Compound  Space group  Case  Functional  Remark  Result
HfO2  Pca21  interstitial F  DD-RSH-CAM  a lower state may be missing; this method missed its lab check  q_max (stable charge states) 1 e; lowest value of q among the stable charge states -1 e
amorphous 1:3:2 indium-gallium-zinc oxide  -  O atom (bonded to 1 In and 2 Ga; 3.65 Å from the defect) at interstitial H (charge +1; as a hydroxyl; nearest metals Ga at 2.5 Å, In at 2.6 Å, Zn at 2.7 Å, Ga at 2.9 Å and Ga at 3.3 Å)  LAK on r2SCAN geometries  such values missed their lab check; a learned potential made the glass  ¹⁷O quadrupole coupling constant (C_Q) 4.24 MHz